Computed values

Q: What does r2SCAN+U give for Fe2V2O7 in Fdd2?
A: The magnetization M is 0.0 μB/atom.

Task: estimate the HSE06 hybrid DFT result for Mg3IrO6 in Ia-3.
Answer: site magnetic moment (max.) 1.26 μB, spontaneous magnetization 0.00 T and magnetic energy difference ΔE = E_other − EFM (lowest-energy other order) -37 meV per magnetic atom

Task: estimate the r2SCAN meta-GGA result for Ti2MnAl in F-43m.
Answer: bulk modulus K 104 GPa

Q: What does r2SCAN meta-GGA give for MgSc2ZrO6 in R3?
A: The E-modulus is 221 GPa.